DFT results

Task: estimate the r2SCAN with HSE06 band edges result for CdSe(10-10) with a Pb overlayer (remark: this method failed a lab check: a barrier's change between two contacts on one III–V crystal; this method failed a lab check: a barrier's change between two nitrides or other such compounds on Si or Ge).
Answer: n-type Schottky barrier -0.17 eV and p-type Schottky barrier 1.59 eV

Task: estimate the r2SCAN+rVV10 with HSE06 band edges result for Re(0001) on ZrO2(001) (tetragonal zirconia structure).
Answer: n-type Schottky barrier 1.39 eV

Task: estimate the r2SCAN+rVV10 with HSE06 band edges result for Ta(100)/monolayer SnSe$_{2}$ (remark: the sheet didn't stay whole; this method failed a lab check: a barrier's change between two contacts, against spectra).
Answer: n-type Schottky barrier 0.288 eV and p-type Schottky barrier 1.147 eV

Q: What does r2SCAN+rVV10 give for AgScO$_{2}$(01-12) (R-3m) with a PtSe$_{2}$(0001) (P-3m1) overlayer?
A: The closest atomic contact across the interface is 2.93 angstrom and the interfacial dipole energy is 0.17 eV.

Task: estimate the r2SCAN with HSE06 band edges result for a W$_{3}$Ir gate electrode on a-Al$_{2}$O$_{3}$ (remark: a learned potential made the glass; doubtful).
Answer: p-type Schottky barrier 4.155 eV

Task: estimate the HSE06 + SOC result for the CdSeTe (Te fraction 0.3125)/Hg$_{0.6875}$Mg$_{0.3125}$Se$_{0.0625}$Te$_{0.9375}$ interface (substrate: CdSe$_{0.6875}$Te$_{0.3125}$(110)).
Answer: E$_{c}$(second layer) - E$_{c}$(first layer) 0.073 eV, E$_{v}$(first layer) - E$_{v}$(second layer) -0.616 eV, computed band gap of the first layer 1.142 eV and computed band gap of the second layer 0.598 eV

Q: What does r2SCAN+rVV10 with HSE06 band edges give for Fddd TiSi2(111) on P-4m2 AlGaAs2(100) [zincblende (110)] (remark: this method failed a lab check: a barrier's change between two metals on one substrate)?
A: The n-type Schottky barrier is 0.61 eV and the p-type Schottky barrier is 1.14 eV.

Task: estimate the r2SCAN+rVV10 result for P4/mmm NbRu(101) on Pnma Sb2S3(100).
Answer: closest atomic contact across the interface 2.35 angstrom and interfacial dipole energy -0.19 eV

Task: estimate the r2SCAN+rVV10 result for Mo(110)/monolayer SnS$_{2}$ (remark: the sheet didn't stay whole).
Answer: work of separation without relaxation 7.712 J m⁻², out-of-plane spacing between the 2D layer and the electrode 1.686 angstrom, contact work function 4.574 eV and vacuum level shift on adding the 2D layer 1.341 eV

Q: What does r2SCAN+rVV10 with dielectric-dependent hybrid r2SCAN band edges give for F-43m GaAs(110) on F-43m BeTe(110)?
A: The E$_{v}$(film) - E$_{v}$(substrate) is 0.39 eV.

Task: estimate the r2SCAN result for ZnO(000-1) with a Ti$_{2}$Pd$_{3}$ overlayer.
Answer: specific interface energy γ$_{i}$ -1.86 J m⁻²

Task: estimate the r2SCAN+rVV10 result for MoSe$_{2}$(0001) (P6$_{3}$/mmc) with a Ru(0001) (P6$_{3}$/mmc) overlayer (remark: this method failed a lab check: work of separation).
Answer: separation work 1.45 J m⁻²